First-principles data

We ran GGA-PBEsol on randomly distributed Pt_W substitutional defects in W in Im-3m (defect-to-lattice-site ratio 3.0:100) and found that its typical d_NN(Pt–Pt) is 5.31 Å, its typical distance d(Pt–W) to the closest W atom is 2.73 Å and its typical d_NN(W–W) is 2.70 Å.